| Crystal | System | Theory | Remark | Quadrupole coupling C_Q of ¹⁷O [MHz] |
|---|---|---|---|---|
| InGaZnO4 quenched into the amorphous state at 270 K ps⁻¹ | O atom (bonded to 1 In and 2 Ga; 2.94 Å from the defect) at an O vacancy holding one H (charge +1; as H on metal; the missing O was bonded to 1 Ga and 3 Zn; nearest metals Ga at 1.8 Å, Zn at 2.1 Å, Zn at 2.3 Å, Zn at 2.8 Å and Zn at 2.9 Å) | LAK on r2SCAN geometries | such values missed their lab check; a learned potential made the glass | 4.87 |